r2SCAN+rVV10 predicts that Ca3Te2S in P-3m1 has a nearest neighbours (Ca–S) of 2.93 Å and a nearest neighbours (Ca–Te) of 3.13 Å.